Simulation summary

formula, space group, system, functional, remark, result
La3PtGa5O14, No. 150, negative charge carriers (e⁻), HSE06 + spin-orbit coupling, "The electrons are so heavy that they may hop rather than move in bands, which the calculation assumes", Seebeck coefficient at 900 K (doping 1e+18 per cm³) -800 μV/K; Seebeck coefficient at 900 K (doping 1e+19 per cm³) -601 μV/K; Seebeck coefficient at 900 K (doping 1e+20 per cm³) -403 μV/K; Seebeck coefficient at 900 K (doping 1e+21 per cm³) -203 μV/K
diindium pentatelluride(I), -, free holes, HSE06 + spin-orbit coupling, -, Seebeck coefficient at 900 K (doping 1e+18 per cm³) 679 μV/K; Seebeck coefficient at 900 K (doping 1e+19 per cm³) 493 μV/K; Seebeck coefficient at 900 K (doping 1e+20 per cm³) 297 μV/K; Seebeck coefficient at 900 K (doping 1e+21 per cm³) 116 μV/K
calcium hafnium oxide, No. 148, free holes, HSE06 + spin-orbit coupling, -, Seebeck coefficient at 900 K (doping 1e+18 per cm³) 888 μV/K; Seebeck coefficient at 900 K (doping 1e+19 per cm³) 690 μV/K; Seebeck coefficient at 900 K (doping 1e+20 per cm³) 492 μV/K; Seebeck coefficient at 900 K (doping 1e+21 per cm³) 293 μV/K
La4Zr3O12, No. 2, negative charge carriers (e⁻), r²SCAN + spin-orbit coupling, -, Seebeck coefficient at 900 K (doping 1e+18 per cm³) -723 μV/K; Seebeck coefficient at 900 K (doping 1e+19 per cm³) -524 μV/K; Seebeck coefficient at 900 K (doping 1e+20 per cm³) -326 μV/K; Seebeck coefficient at 900 K (doping 1e+21 per cm³) -129 μV/K
lutetium(III) oxide, No. 167, negative charge carriers (e⁻), r²SCAN + spin-orbit coupling, -, Seebeck coefficient at 900 K (doping 1e+18 per cm³) -526 μV/K; Seebeck coefficient at 900 K (doping 1e+19 per cm³) -330 μV/K; Seebeck coefficient at 900 K (doping 1e+20 per cm³) -150 μV/K
AgCuZnSiTe4, I-4, electrons, r²SCAN + spin-orbit coupling, "The undoped crystal's own electrons and holes change the coefficient by 10 μV/K or more up to 10¹⁸ per cm³ at 600 K and up to 10¹⁹ at 900 K, and the second set's often at heavier doping and lower temperature too. Those values hang on the gap, and on giving electrons and holes the same relaxation time. r2SCAN usually makes a gap too narrow. HSE06 gives these bands a gap of 0.79 eV", Seebeck coefficient at 900 K (doping 1e+18 per cm³) -138 μV/K; Seebeck coefficient at 900 K (doping 1e+19 per cm³) -253 μV/K; Seebeck coefficient at 900 K (doping 1e+20 per cm³) -174 μV/K; Seebeck coefficient at 900 K (doping 1e+21 per cm³) -78 μV/K
Y2O2(CN2), P63/mmc, electrons, r²SCAN + spin-orbit coupling, -, Seebeck coefficient at 900 K (doping 1e+18 per cm³) -658 μV/K; Seebeck coefficient at 900 K (doping 1e+19 per cm³) -461 μV/K; Seebeck coefficient at 900 K (doping 1e+20 per cm³) -273 μV/K; Seebeck coefficient at 900 K (doping 1e+21 per cm³) -133 μV/K
beta-NaFeO2-type magnesium tin nitride, -, negative charge carriers (e⁻), r²SCAN + spin-orbit coupling, -, Seebeck coefficient at 900 K (doping 1e+18 per cm³) -426 μV/K; Seebeck coefficient at 900 K (doping 1e+19 per cm³) -235 μV/K; Seebeck coefficient at 900 K (doping 1e+20 per cm³) -87 μV/K
Rb2TiF6, P63mc, electrons, r²SCAN + spin-orbit coupling, "The electrons are so heavy that they may hop rather than move in bands, which the calculation assumes", Seebeck coefficient at 900 K (doping 1e+18 per cm³) -913 μV/K; Seebeck coefficient at 900 K (doping 1e+19 per cm³) -714 μV/K; Seebeck coefficient at 900 K (doping 1e+20 per cm³) -516 μV/K; Seebeck coefficient at 900 K (doping 1e+21 per cm³) -316 μV/K
Zn4P6N12Te, I-43m, holes, r²SCAN + spin-orbit coupling, "The holes are so heavy that they may hop rather than move in bands, which the calculation assumes", Seebeck coefficient at 900 K (doping 1e+18 per cm³) 839 μV/K; Seebeck coefficient at 900 K (doping 1e+19 per cm³) 641 μV/K; Seebeck coefficient at 900 K (doping 1e+20 per cm³) 443 μV/K; Seebeck coefficient at 900 K (doping 1e+21 per cm³) 244 μV/K
barium yttrium niobate, No. 225, free holes, HSE06 + spin-orbit coupling, -, Seebeck coefficient at 900 K (doping 1e+18 per cm³) 848 μV/K; Seebeck coefficient at 900 K (doping 1e+19 per cm³) 649 μV/K; Seebeck coefficient at 900 K (doping 1e+20 per cm³) 451 μV/K; Seebeck coefficient at 900 K (doping 1e+21 per cm³) 253 μV/K
CuGaSnSe4, No. 82, negative charge carriers (e⁻), r²SCAN + spin-orbit coupling, "The undoped crystal's own electrons and holes change the coefficient by 10 μV/K or more up to 10¹⁸ per cm³ at 900 K, and the second set's often at heavier doping and lower temperature too. Those values hang on the gap, and on giving electrons and holes the same relaxation time. r2SCAN usually makes a gap too narrow. HSE06 gives these bands a gap of 1.31 eV", Seebeck coefficient at 900 K (doping 1e+18 per cm³) -374 μV/K; Seebeck coefficient at 900 K (doping 1e+19 per cm³) -285 μV/K; Seebeck coefficient at 900 K (doping 1e+20 per cm³) -174 μV/K; Seebeck coefficient at 900 K (doping 1e+21 per cm³) -99 μV/K
AgSn2As3, No. 9, negative charge carriers (e⁻), r²SCAN + spin-orbit coupling, "The undoped crystal's own electrons and holes change the coefficient by 10 μV/K or more up to 10¹⁹ per cm³ at 300 K, up to 10²⁰ at 600 K and up to 10²⁰ at 900 K, and the second set's often at heavier doping and lower temperature too. Those values, of which some even have their sign reversed, hang on the overlap, and on giving electrons and holes the same relaxation time. r2SCAN can close a real gap. HSE06 gives these bands a gap of 0.04 eV", Seebeck coefficient at 900 K (doping 1e+18 per cm³) -52 μV/K; Seebeck coefficient at 900 K (doping 1e+19 per cm³) -62 μV/K; Seebeck coefficient at 900 K (doping 1e+20 per cm³) -121 μV/K; Seebeck coefficient at 900 K (doping 1e+21 per cm³) -72 μV/K
PtHg4, No. 229, free holes, HSE06 + spin-orbit coupling, -, Seebeck coefficient at 900 K (doping 1e+18 per cm³) 41 μV/K; Seebeck coefficient at 900 K (doping 1e+19 per cm³) 41 μV/K; Seebeck coefficient at 900 K (doping 1e+20 per cm³) 41 μV/K; Seebeck coefficient at 900 K (doping 1e+21 per cm³) 37 μV/K
C6H6AgClN4O4, No. 2, free holes, r²SCAN + spin-orbit coupling, -, Seebeck coefficient at 900 K (doping 1e+18 per cm³) 781 μV/K; Seebeck coefficient at 900 K (doping 1e+19 per cm³) 582 μV/K; Seebeck coefficient at 900 K (doping 1e+20 per cm³) 384 μV/K; Seebeck coefficient at 900 K (doping 1e+21 per cm³) 181 μV/K
coesite (SiO2), C2/c, electrons, HSE06 + spin-orbit coupling, -, Seebeck coefficient at 900 K (doping 1e+18 per cm³) -540 μV/K; Seebeck coefficient at 900 K (doping 1e+19 per cm³) -343 μV/K; Seebeck coefficient at 900 K (doping 1e+20 per cm³) -160 μV/K
ordered CdTe0.5S0.5, No. 160, negative charge carriers (e⁻), HSE06 + spin-orbit coupling, -, Seebeck coefficient at 900 K (doping 1e+18 per cm³) -312 μV/K; Seebeck coefficient at 900 K (doping 1e+19 per cm³) -205 μV/K; Seebeck coefficient at 900 K (doping 1e+20 per cm³) -76 μV/K
ZnPtO3, R-3, electrons, HSE06 + spin-orbit coupling, -, Seebeck coefficient at 900 K (doping 1e+18 per cm³) -780 μV/K; Seebeck coefficient at 900 K (doping 1e+19 per cm³) -582 μV/K; Seebeck coefficient at 900 K (doping 1e+20 per cm³) -384 μV/K; Seebeck coefficient at 900 K (doping 1e+21 per cm³) -188 μV/K
La5AgS8, No. 82, free holes, HSE06 + spin-orbit coupling, -, Seebeck coefficient at 900 K (doping 1e+18 per cm³) 710 μV/K; Seebeck coefficient at 900 K (doping 1e+19 per cm³) 512 μV/K; Seebeck coefficient at 900 K (doping 1e+20 per cm³) 313 μV/K; Seebeck coefficient at 900 K (doping 1e+21 per cm³) 114 μV/K
MgBeSe2, No. 122, negative charge carriers (e⁻), r²SCAN + spin-orbit coupling, -, Seebeck coefficient at 900 K (doping 1e+18 per cm³) -528 μV/K; Seebeck coefficient at 900 K (doping 1e+19 per cm³) -332 μV/K; Seebeck coefficient at 900 K (doping 1e+20 per cm³) -164 μV/K
HgGa4As4S, No. 160, free holes, HSE06 + spin-orbit coupling, -, Seebeck coefficient at 900 K (doping 1e+18 per cm³) 580 μV/K; Seebeck coefficient at 900 K (doping 1e+19 per cm³) 389 μV/K; Seebeck coefficient at 900 K (doping 1e+20 per cm³) 216 μV/K; Seebeck coefficient at 900 K (doping 1e+21 per cm³) 101 μV/K
ordered In0.25Al0.75Sb, No. 215, free holes, HSE06 + spin-orbit coupling, -, Seebeck coefficient at 900 K (doping 1e+18 per cm³) 592 μV/K; Seebeck coefficient at 900 K (doping 1e+19 per cm³) 396 μV/K; Seebeck coefficient at 900 K (doping 1e+20 per cm³) 210 μV/K; Seebeck coefficient at 900 K (doping 1e+21 per cm³) 83 μV/K
Ba2HoSbO6, Fm-3m, holes, r²SCAN + spin-orbit coupling, -, Seebeck coefficient at 900 K (doping 1e+18 per cm³) 848 μV/K; Seebeck coefficient at 900 K (doping 1e+19 per cm³) 649 μV/K; Seebeck coefficient at 900 K (doping 1e+20 per cm³) 451 μV/K; Seebeck coefficient at 900 K (doping 1e+21 per cm³) 252 μV/K
SrBiO3, No. 12, free holes, HSE06 + spin-orbit coupling, -, Seebeck coefficient at 900 K (doping 1e+18 per cm³) 536 μV/K; Seebeck coefficient at 900 K (doping 1e+19 per cm³) 531 μV/K; Seebeck coefficient at 900 K (doping 1e+20 per cm³) 336 μV/K; Seebeck coefficient at 900 K (doping 1e+21 per cm³) 141 μV/K
αII-vanadium oxyphosphate, -, free holes, r²SCAN + spin-orbit coupling, "The holes are so heavy that they may hop rather than move in bands, which the calculation assumes", Seebeck coefficient at 900 K (doping 1e+18 per cm³) 914 μV/K; Seebeck coefficient at 900 K (doping 1e+19 per cm³) 715 μV/K; Seebeck coefficient at 900 K (doping 1e+20 per cm³) 517 μV/K; Seebeck coefficient at 900 K (doping 1e+21 per cm³) 318 μV/K
Cd2ZnSe2S, Cmc21, electrons, r²SCAN + spin-orbit coupling, -, Seebeck coefficient at 900 K (doping 1e+18 per cm³) -384 μV/K; Seebeck coefficient at 900 K (doping 1e+19 per cm³) -198 μV/K; Seebeck coefficient at 900 K (doping 1e+20 per cm³) -68 μV/K
lead diselenide, No. 140, negative charge carriers (e⁻), r²SCAN + spin-orbit coupling, "The undoped crystal's own electrons and holes change the coefficient by 10 μV/K or more up to 10¹⁹ per cm³ at 300 K, up to 10²⁰ at 600 K and up to 10²⁰ at 900 K, and the second set's often at heavier doping and lower temperature too. Those values hang on the overlap, and on giving electrons and holes the same relaxation time. r2SCAN can close a real gap. HSE06 gives these bands no gap", Seebeck coefficient at 900 K (doping 1e+18 per cm³) -22 μV/K; Seebeck coefficient at 900 K (doping 1e+19 per cm³) -28 μV/K; Seebeck coefficient at 900 K (doping 1e+20 per cm³) -69 μV/K; Seebeck coefficient at 900 K (doping 1e+21 per cm³) -52 μV/K
ZrSnO4, I41/a, electrons, r²SCAN + spin-orbit coupling, -, Seebeck coefficient at 900 K (doping 1e+18 per cm³) -568 μV/K; Seebeck coefficient at 900 K (doping 1e+19 per cm³) -371 μV/K; Seebeck coefficient at 900 K (doping 1e+20 per cm³) -192 μV/K; Seebeck coefficient at 900 K (doping 1e+21 per cm³) -104 μV/K
CaPdTeO6, No. 163, negative charge carriers (e⁻), HSE06 + spin-orbit coupling, -, Seebeck coefficient at 900 K (doping 1e+18 per cm³) -842 μV/K; Seebeck coefficient at 900 K (doping 1e+19 per cm³) -644 μV/K; Seebeck coefficient at 900 K (doping 1e+20 per cm³) -445 μV/K; Seebeck coefficient at 900 K (doping 1e+21 per cm³) -244 μV/K
Sr2Zn2Sb2O, No. 194, negative charge carriers (e⁻), r²SCAN + spin-orbit coupling, "The undoped crystal's own electrons and holes change the coefficient by 10 μV/K or more up to 10¹⁸ per cm³ at 900 K, and the second set's often at heavier doping and lower temperature too. Those values hang on the gap, and on giving electrons and holes the same relaxation time. r2SCAN usually makes a gap too narrow. HSE06 gives these bands a gap of 0.94 eV", Seebeck coefficient at 900 K (doping 1e+18 per cm³) -419 μV/K; Seebeck coefficient at 900 K (doping 1e+19 per cm³) -422 μV/K; Seebeck coefficient at 900 K (doping 1e+20 per cm³) -233 μV/K; Seebeck coefficient at 900 K (doping 1e+21 per cm³) -79 μV/K
barium molybdate(VI), No. 141, free holes, r²SCAN + spin-orbit coupling, -, Seebeck coefficient at 900 K (doping 1e+18 per cm³) 886 μV/K; Seebeck coefficient at 900 K (doping 1e+19 per cm³) 687 μV/K; Seebeck coefficient at 900 K (doping 1e+20 per cm³) 489 μV/K; Seebeck coefficient at 900 K (doping 1e+21 per cm³) 290 μV/K
ZrSn2Se4, No. 55, free holes, HSE06 + spin-orbit coupling, -, Seebeck coefficient at 900 K (doping 1e+18 per cm³) 448 μV/K; Seebeck coefficient at 900 K (doping 1e+19 per cm³) 437 μV/K; Seebeck coefficient at 900 K (doping 1e+20 per cm³) 250 μV/K; Seebeck coefficient at 900 K (doping 1e+21 per cm³) 92 μV/K